Computed values

| Formula | Case | Method | Remark | Result |
|---|---|---|---|---|
| clean Si(001)-2×1 | reaction Si3H8(g) → Si3H7* + H* (dissociative adsorption) at neighbouring atoms of two dimers in one row (bare Si and bare Si), 2.36 nm² cell | RPBE//r2SCAN+rVV10 | r2SCAN+rVV10 missed its lab check on barriers; other bonds change too | Ea,rev 2.94 eV |
| silanol-terminated alpha-quartz SiO2 (0001) surface, 9.7 OH nm⁻², all geminal | etch step (*O)2SiF2 + HF(g) + HF(g) → (*O)SiF3 + *OH + HF(g) (HF breaking the Si-O back bond, with a second HF as the proton's relay), 1.44 nm² surface cell | r2SCAN+rVV10 | this method missed its lab check on barriers; a higher saddle may lie on the way; the saddle covers only a later part of the step; the saddle covers only part of the step | backward barrier from the adsorbed product state 0.71 eV |